r2SCAN+U gives FeAu2ScO6 in C2/c an energy separation to the next valence band of the same spin of 0.00 eV.

r²SCAN gives copper(II) tantalate in P$\bar{1}$ an energy separation to the next valence band of the same spin of 0.14 eV.

r²SCAN gives NpNa$_2$GeO$_6$ in P4$_2$/m an energy separation to the next valence band of the same spin of 0.00 eV and a ΔE to VB top of opposite spin of 0.91 eV.

r2SCAN+U+rVV10 predicts that VTlRb$_2$I$_6$ in R$\bar{3}$ has an energy separation to the next valence band of the same spin of 0.00 eV.

r2SCAN+U predicts that cubic double perovskite WMnSr$_2$O$_6$ has an energy separation to the next valence band of the same spin of 0.01 eV.

r2SCAN+U predicts that CrPdAgO$_4$ in Imma has an energy separation to the next valence band of the same spin of 0.00 eV.

r2SCAN+rVV10 gives PuRbFr$_2$Cl$_6$ in Fm$\bar{3}$m an energy separation to the next valence band of the same spin of 0.25 eV and a ΔE to VB top of opposite spin of 2.82 eV.

r2SCAN+rVV10 gives C9H14Br5Cu2N in P-1 an energy separation to the next valence band of the same spin of 0.13 eV.

r2SCAN+U predicts that CsFeBP$_2$O$_9$H in P2$_1$/c has an energy separation to the next valence band of the same spin of 0.03 eV.

r²SCAN predicts that Sr$_3$RhCmO$_6$ in R$\bar{3}$c has an energy separation to the next valence band of the same spin of 0.19 eV.

r2SCAN+U+rVV10 predicts that Fe$_2$TlRbBr$_8$ in P$\bar{1}$ has an energy separation to the next valence band of the same spin of 0.01 eV.

r2SCAN+U predicts that Mo$_2$AlBa$_5$O$_{11}$ in Pnma has an energy separation to the next valence band of the same spin of 0.00 eV.

r2SCAN+U predicts that InFeNa$_2$O$_4$ in P2/m has an energy separation to the next valence band of the same spin of 0.22 eV.

r2SCAN+rVV10 predicts that Np$_2$MnCs$_2$Se$_6$ in C2/m has an energy separation to the next valence band of the same spin of 0.06 eV.

r2SCAN+U+rVV10 predicts that VSnRb$_2$I$_6$ in Fm$\bar{3}$m has an energy separation to the next valence band of the same spin of 0.00 eV.

r2SCAN+U predicts that KFe$_4$P$_3$O$_{12}$ in P2$_1$/c has an energy separation to the next valence band of the same spin of 0.00 eV and a ΔE to VB top of opposite spin of 0.31 eV.